Simulation summary

## amorphous Si₃N₄ with 4.3 NH₂/nm² and 4.3 NH/nm², band of the antisymmetric N-C stretch of CH3 bonded to N (mixed with the rock of CH3 bonded to N; the higher in wavenumber of 2 such; 3 modes per cell) at the reacting site after the step N-H* + Hf(NMe2)4 → N-Hf(NMe2)3* + HNMe2, cell area 1.2 nm²
r2SCAN+rVV10 results
remark: not checked against measurements; one small patch, and a learned potential made the glass; the product may have lower forms
I_IR per cell (E ⊥ surface): 12 km/mol

## α-cristobalite SiO2(101) with 4.9 single silanols per nm², band of the bend of OH bonded to Si (mixed with the Si-O stretch of OH bonded to Si; motion of the slab's own bonds; 3 modes per cell) at the reacting site before the step O-H* + Si(nPr)(OMe)3 → O-Si(nPr)(OMe)2* + MeOH, 1.6 nm² cell
GGA-PBEsol results
remark: not checked against measurements; rough, from few k-points
I_IR per cell (in-plane, x + y): 300 km/mol

## Si(111), with one OH on each top Si atom, band of the symmetric Mo-O stretch of O bonded to Mo (one mode per cell) at the reacting site after the step O-H* + MoO2Cl2 → O-MoO2Cl* + HCl, 1.2 nm² cell
rev-vdW-DF2 results
remark: not checked against measurements; an idealized termination; the product may have lower forms
I_IR per cell (E ⊥ surface): 14 km/mol